Calculated properties

| Compound | Functional | Remark | Result |
|---|---|---|---|
| amorphous Ge24Sb24Te52 | a learned potential | - | density ρ 5.798 g/cc; total atom concentration 30.898 atoms/nm³; average coordination number 3.180 |
| melt-quenched amorphous Ta10W9.4Ba5.8Ti5.2O69.6 | r2SCAN+rVV10 | a learned potential made the glass | density ρ 5.98 g/cc |
| melt-quenched amorphous Al17.2Si12.7La7.5O62.5 | a learned potential | - | density ρ 3.474 g/cc; total atom concentration 73.064 atoms/nm³; average cation coordination number 4.756 |
| amorphous Ge25Sb20Si7Te48 | r2SCAN+rVV10 | a learned potential made the glass | density ρ 5.39 g/cc |
| melt-quenched amorphous Si–Al–Hf–O–N (15.2 at.% Si, 11.8 at.% Al, 11 at.% Hf, 45.9 at.% O and 16.1 at.% N) | r2SCAN+rVV10 | a learned potential made the glass | density ρ 4.91 g/cc |
| amorphous Sn60Zn40 oxide | r2SCAN+rVV10 | a learned potential made the glass | density ρ 6.38 g/cc |
| melt-quenched amorphous GeSbSe (atomic ratio Ge:Sb:Se = 29:20:51) | r2SCAN+rVV10 | a learned potential made the glass | density ρ 4.904 g/cc; Young's modulus E 24.956 GPa; average coordination number 2.807; bond length (mean) 2.530 Å; energy of formation from the elements -0.127 eV atom⁻¹ |
| melt-quenched amorphous Si–Al–O–N (36.8 at.% Si, 1.9 at.% Al, 30.6 at.% O and 30.6 at.% N) | r2SCAN+rVV10 | a learned potential made the glass | density ρ 2.798 g/cc; Young's modulus E 167.387 GPa; average cation coordination number 4.018; bond length (mean) 1.702 Å; energy of formation from the elements -1.905 eV atom⁻¹ |
| melt-quenched amorphous La–Si–Y–Ti–O–N (16.1 at.% La, 14.9 at.% Si, 6.8 at.% Y, 2.4 at.% Ti, 41.2 at.% O and 18.5 at.% N) | a learned potential | - | density ρ 4.904 g/cc; total atom concentration 68.693 atoms/nm³; average cation coordination number 5.697 |
| amorphous Si oxynitride with 85% N | r2SCAN+rVV10 | a learned potential made the glass | density ρ 3.00 g/cc |
| amorphous As29Ge15S46Te10 | r2SCAN+rVV10 | a learned potential made the glass | density ρ 3.541 g/cc; Young's modulus E 19.270 GPa; average coordination number 2.587; bond length (mean) 2.349 Å; energy of formation from the elements -0.110 eV atom⁻¹ |
| melt-quenched amorphous 27.7In2O3–54ZnO–18.2Al2O3 (mol%) | r2SCAN+rVV10 | a learned potential made the glass | density ρ 5.438 g/cc; Young's modulus E 107.383 GPa; average cation coordination number 4.707; bond length (mean) 2.012 Å; energy of formation from the elements -2.079 eV atom⁻¹ |